formula & space group & method & interband ε_2 at 0.5 eV & interband ε_2 at 0.75 eV & interband ε_2 at 1 eV & interband ε_2 at 1.25 eV & interband ε_2 at 1.5 eV & interband ε_2 at 2 eV \\
\hline
Pt7IrRh4 & P-3m1 & r2SCAN & 185 & 86 & 55 & 42 & 35 & 25 \\